Simulation summary

GLLB-SC predicts that Ge3Si3N8 in Cc (+3% biaxial strain in the (001) plane) has a calculated smallest direct gap of 4.128 eV. PBEsol predicts that Zn3Zr in I4/mmm has a calculated band gap of 0.00 eV. GLLB-SC predicts that Li5SbO5 in C2/m (+3% uniaxial strain along [001], other dimensions held) has a mean electron mass of 0.62 electron masses. PBEsol predicts that VFeBa2O6 in Pmm2 (-3% biaxial strain in the (100) plane) has a lattice constant a of 3.928 Å, a lattice constant b of 7.803 Å, a lattice constant c of 3.839 Å, a density of 6.738 g/cm³, a mean distance to the nearest neighbour of 2.044 Å and a shortest distance from V to its first shell of neighbours of 1.799 Å. PET-MAD-S 1.6 (machine-learned potential) gives Hf3Ge3N8 in C2 an energy of formation of -0.91 eV per atom. HSE06@PBE gives GeY2S4 in I-4m2 (+2.25% uniaxial strain along [001]) a calculated band gap of 1.95 eV. HSE03 predicts that an atomically thin sheet of BiSbSeTe2 (on the lattice of InSbSeTe2) (remark: doubtful) has an electron affinity of 4.25 eV. PET-OMAD-S (machine-learned potential) gives HgCd3S4 in P-43m (on the lattice of Cd3HgSe4) a shear modulus (Hill average) of 18.82 GPa, a Young's modulus (Hill average) of 47.21 GPa, an elastic constant C11 of 48.11 GPa, an elastic constant C12 of 24.00 GPa, an elastic constant C44 of 25.37 GPa and a Poisson's ratio (Hill average) of 0.254. CHGNet 0.3.0 (machine-learned potential) gives Zn5MgSe6 in P3m1 (+0.8% biaxial strain in the (10-10) plane) a volume of 24.4 Å³ per atom. HSE06@PBE predicts that tetragonal strontium dicarbide has a calculated band gap of 2.92 eV. r²SCAN predicts that SnSi7C8 in P3m1 (-2.4% biaxial strain in the (0001) plane) has a volume of 10.5 Å³ per atom. AM05 predicts that Fe3Zr2Ge in P63/mmc (+3% uniaxial strain along [0001]) has a net moment of 0.70 μB per atom. HSE06 predicts that a sheet of Sn3GeS8 (+3% uniaxial strain along a shortest lattice vector, other dimensions held) (remark: doubtful: the step to a band edge, which was taken from another method's bands, may not hold here) has an ionization potential of 7.32 eV. PBE+U predicts that FeCrY2O6 in P21/c has a lattice constant a of 5.315 Å, a lattice constant b of 5.616 Å, a lattice constant c of 9.335 Å and a β of the conventional cell of 124.7 °. SevenNet-0 (machine-learned potential) predicts that SnGe3Si2N8 in Pm has a volume of 12.6 Å³ per atom. PBE gives Sn2Ni4Ba in I4/mcm a largest spin moment on one atom of 0.000 μB. PBEsol gives NiCo3Si8 in Pm-3m (at 12 GPa) a lattice constant a of 5.238 Å, a density of 5.318 g/cm³, a mean distance to the nearest neighbour of 2.265 Å, a shortest distance from Ni to its first shell of neighbours of 2.283 Å, a longest distance from Ni to its first shell of neighbours of 2.283 Å and a change in volume of -5.435 %. rSCAN gives AuBSe2 in P3m1 (-1.5% biaxial strain in the (0001) plane) a density of states within about 0.2 eV of the Fermi level of 0.237 states/eV per atom. r²SCAN predicts that Hg2La in P6/mmm (-3% biaxial strain in the (0001) plane) (remark: doubtful) has an energy relative to the unstrained cell of 19.20 meV/atom. PET-MAD-S 1.6 (machine-learned potential) gives AlGe2TaO6 in Fm-3m a volume of 11.3 Å³ per atom. SevenNet-0+D3(BJ) (machine-learned potential) predicts that NbCuO3 in R-3c has an elastic constant C44 of 64.54 GPa, a highest zone-centre vibration of the computed cell of 806.8 cm⁻¹, a Poisson's ratio (Hill average) of 0.387, a longitudinal speed of sound in a polycrystal of 6.793 km/s, a transverse speed of sound in a polycrystal of 2.922 km/s and an elastic Debye temperature of 438.8 K. PBEsol gives PbBiCa6N2 in Fm-3m a density of states within about 0.2 eV of the Fermi level of 0.461 states/eV per atom, a shear modulus (Hill average) of 43.49 GPa, a Young's modulus (Hill average) of 104.2 GPa, an elastic constant C11 of 110.8 GPa, an elastic constant C12 of 30.77 GPa and an elastic constant C44 of 45.99 GPa. AM05 predicts that GaScAl2O6 in R3 has a calculated band gap of 4.75 eV. LAK predicts that Hf2SrBaO6 in P4/mmm has an energy of formation of -3.75 eV per atom.